Calculations on one Hf atom on free-standing single-layer 1H-MoS2 with a lone substitutional Nb on one Mo position (where it lands, in a periodic sheet of 81 atoms) with HSE06+rVV10 on r2SCAN+rVV10 geometries yield a highest filled level relative to the vacuum (on the atom's side) of -4.80 eV and a lowest empty level relative to the vacuum (on the atom's side) of -3.93 eV.